Computed values

| Crystal | Symmetry | Case | Method | Remark | Result |
|---|---|---|---|---|---|
| Mg4IrZn | I4/mcm | Co substituting for Ir, 1 in 8 | DFT-PBEsol | - | ΔE_sub 1.4 eV |
| rhombohedral Al₈PAs₇ | R3, rhombohedral | neutral point defect As_Al (site 4 of 4), 64-atom cell, μ_i = μ_i(pure element) | DFT-PBEsol | - | formation energy 1.5 eV |
| InAl4P5 | I-4 | (100) surface, 8.8 Å film | HISS | - | ionization energy 6.3 eV |
| monoclinic Pu₅Os₃ | C2/c, monoclinic | point defect Hf_Pu (6-fold site), 1 out of 20 | DFT-PBEsol | - | lattice parameter along the a axis 12.00 Å; length of lattice vector b 10.59 Å; unit-cell edge length c 5.751 Å; mean distance between the dopant and its 6 nearest neighbours 2.815 Å; relative change in volume per atom 0.101 % |
| Lu2GeSiO7 | Cm | neutral O vacancy (site 1 of 5), 33-atom cell | DD-RSH-CAM | - | theoretical width of the largest electronic gap close to E_F 6.516 eV; theoretical ε(lowest unoccupied) − ε(highest occupied) 6.516 eV |
| cubic Pt₇Pd | Fm3̄m, cubic | point defect Au_Pt (next to 12 Pt), 1 out of 28 | DFT-PBEsol | - | density of states within about 0.4 eV of the Fermi energy 1.506 states/eV per atom |
| monoclinic TiNb₄(1 0 0) surface | C2/m, monoclinic | thickness t = 6.7 Å | SG4 | - | density of states within about 0.2 eV of the Fermi energy 1.294 states/eV per atom |
| monoclinic PtCo₂Ru₂Al₅ | C2/m, monoclinic | - | DFT-PBEsol | - | cell volume per atom 14 Å3/atom |
| trigonal Mg₂Pd₃Sb | P3̄m1, trigonal | - | PET-MAD-S 1.6 (machine-learned potential) | - | cell volume per atom 17 Å3/atom |
| Zr2Ni2Au | P4/mbm | - | EAM (force field) | doubtful: it relaxed to a cell whose proportions differ from the given one's by over 8% | incompressibility 144 GPa |
| K3NaP2O6F2 | P-3m1 | neutral P interstitial, 42-atom cell | DFT-PBEsol | - | net spin magnetization integrated over the cell 1 μB; highest spin magnetic moment among all atomic sites 0.098 μB |
| Ru5Si3 | P63/mcm | neutral Si vacancy, 32-atom cell | DFT-r2SCAN | - | average outward displacement of the defect's nearest neighbors -0.020 Å; largest host-atom relaxation distance 0.118 Å |
| rhombohedral In₄GaAl₃Sb₈ | R3m, rhombohedral | point defect Pb_In (site 1 of 2), 1 out of 8 | rev-vdW-DF2 | doubtful: it includes the strain energy of another functional's geometry | ΔE_sub 0.9 eV |
| L21 TiPd₂Al(1 1 0) surface | - | thickness t = 10.9 Å | DFT-HSE06 | - | density of states within about 0.2 eV of the Fermi energy 0.501 states/eV per atom |
| trigonal Mo₂STe₃ | P3m1, trigonal | neutral point defect Oᵢ, supercell of 36 atoms | DFT-HSE06 | - | theoretical ε(lowest unoccupied) − ε(highest occupied) 0.000 eV |
| monoclinic NaCuMnSe₂ | Cm, monoclinic | point defect Br_Se (next to 1 Cu and 3 Mn), 1 out of 12 | r2SCAN+rVV10 | - | net spin magnetization integrated over the cell 1 μB; highest spin magnetic moment among all atomic sites 4.314 μB |